DFT results

Au diffusion in bulk fcc Rh was studied in RPBE (remark: the same calculation in r2SCAN missed its lab check), where its vacancy-mediated migration barrier of substitutional Au on Rh sites, as an Au–vacancy pair equals 1.74 eV.